| crystal | symmetry | case | theory | remark | result |
|---|---|---|---|---|---|
| gas-phase reaction cyclo[CH2CHCHCH2CHCHCHCH] → cyclo[CH2CHCHCHCHCHCHCH] + H | - | - | optB88-vdW//PBE0-D3(BJ) | - | Δ$_{r}$H(298 K) 286.9 kJ mol⁻¹ |
| the gas-phase insertion TiF4 + SiF2 → Ti(SiF3)F3 | - | - | ωB97M-V//ωB97X-D3(BJ) | this method missed its lab check on transition metals' reaction enthalpies | Δ$_{r}$H(298 K) -68.1 kJ mol⁻¹; Gibbs free energy of reaction at 100 °C and 1 bar -11.1 kJ mol⁻¹; Gibbs free energy of reaction at 200 °C and 1 bar 5.1 kJ mol⁻¹; Gibbs free energy of reaction at 300 °C and 1 bar 21.4 kJ mol⁻¹; Gibbs free energy of reaction at 400 °C and 1 bar 37.6 kJ mol⁻¹ |
| 4H-SiC | P63mc | interstitial Cu, 4H polytype, charge +1, no free-carrier scattering, 1e20 defects/cm³ | HSE06 (partly with r²SCAN force constants) + T-matrix and Boltzmann transport | the same calculation in r2SCAN missed its lab check on dopants that give free carriers; the defect's scattering is probably a little low; from a small supercell, whose images affect the defect strongly | mean phonon relaxation rate due to defect scattering at 2 THz 0.60 ns⁻¹; mean phonon relaxation rate due to defect scattering at 3 THz 5.4 ns⁻¹; mean phonon relaxation rate due to defect scattering at 4 THz 57 ns⁻¹; mean phonon relaxation rate due to defect scattering at 6 THz 150 ns⁻¹; mean phonon relaxation rate due to defect scattering at 8 THz 63 ns⁻¹; mean phonon relaxation rate due to defect scattering at 12 THz 81 ns⁻¹ |
| NH$_{2}$/NH-terminated amorphous Si$_{3}$N$_{4}$ (4.3 NH$_{2}$/nm², 4.3 NH/nm²) | - | ZrCl4 adsorbed, 1.16 nm² cell, gas at 10 Pa | transition-state theory on ωB97M-V//r²SCAN+rVV10 | not checked against measurements; one patch of a glass that a learned potential made; the slab has a lower form | log₁₀ of the equilibrium fractional surface coverage of the undissociated molecule at 250 °C, reactions excluded 0.0 |